According to r²SCAN, Nb substituting for W in SrWGaO5 in C2/c (1 in 4) (remark: doubtful) has an energy of substitution of -2.78 eV.

According to rev-vdW-DF2, a neutral W monovacancy (next to 3 Mo and 5 W) in monoclinic TaW$_4$Mo in #11 (24 atoms per supercell) has a D(E) averaged from about 0.4 eV below to about 0.4 eV above E$_F$ of 0.615 states/eV per atom.

According to rVV10, a free-standing 2D crystal of monoclinic ZrTiI$_4$ in #8 (layer count 1) has a conduction band minimum below the vacuum level of 4.02 eV.

According to r2SCAN+rVV10, orthorhombic LaPtAuAl$_5$ in #44 (remark: doubtful: it includes the strain energy of another functional's geometry) has an enthalpy of formation of -0.77 eV atom⁻¹.

At the HSE06 level, tetragonal K$_3$VO$_4$ in #121 shows a calculated minimum vertical band gap of 5.189 eV.

At the MACE-MPA-0 (machine-learned potential) level, the (11-20) surface of Sr2Ca4La in P3m1 (9.7 Å film) shows a surface energy per unit area of 0.41 J/m^2.

At the AM05 level, the (100) surface of Pt2NiZn in I4/mmm (9.7 Å film) shows a magnetic moment per atom of 0.24 μ_B/atom.

At the PBEsol level, In-site Sc (site 2 of 4) in monoclinic In$_4$GaAl$_3$N$_8$ in #6 (on 1 of 8 sublattice sites) shows an energy of substitution of -3.43 eV.

According to PBEsol, rhombohedral Pd$_6$AuIn$_8$ in #148 has an elastic stiffness coefficient c$_{33}$ of 204.1 GPa, an elastic stiffness coefficient c$_{44}$ of 34.43 GPa, a VRH Poisson's ratio of 0.355, a longitudinal sound speed in the polycrystalline material of 4.000 km s⁻¹, a transverse sound velocity v$_t$ of the polycrystalline aggregate of 1.897 km s⁻¹ and a θ$_D$^el of 236.4 K.

According to r2SCAN+SOC, neutral antisite Au on the Pt sublattice (next to 4 Cu and 8 Pt) in tetragonal Pt$_4$AuCu in #123 (24-atom supercell, referenced to the pure elements) (remark: doubtful: it includes the strain energy of another functional's geometry) has a defect formation enthalpy ΔH$_f$ of 0.14 eV.

At the MACE-MPA-0 (machine-learned potential) level, Ru substituting for Ti in AlB2-type TiB2 in P6/mmm (1 in 8) shows an energy of substitution of 3.10 eV.

According to HSE06, the (11$\bar{2}$0) surface plane of hexagonal ScNbC$_2$ in #194 (d$_{slab}$ = 8.0 Å) (remark: doubtful: it includes the strain energy of another functional's geometry) has a surface energy per unit area of 2.76 J/m^2.

According to HSE06, orthorhombic RbLiZnTeS in #20 has a volume of 26.7 Å^3/atom.

At the PBEsol level, the (11$\bar{2}$0) surface plane of rhombohedral Sc$_2$PBi in #166 (d$_{slab}$ = 5.7 Å) shows a surface energy per unit area of 1.33 J/m^2.

At the LDA level, a neutral Br interstitial in TlGeSbBr6 in P312 (27-atom cell) shows a calculated largest eigenvalue gap in the neighborhood of the Fermi level of 1.764 eV and a calculated HOMO-LUMO gap of 0.000 eV.

According to PBEsol, neutral O at an interstitial site in monoclinic TaAs$_2$ in #12 (As-rich limit, 36-atom supercell) has a defect formation enthalpy ΔH$_f$ of -0.95 eV.